Compound; Space group; Functional; Energy above this crystal of the lowest-lying other polymorph found in a search (ML potential only, both structures optimized) [meV per atom]
CsRu2P2; I4/mmm; a learned potential; 67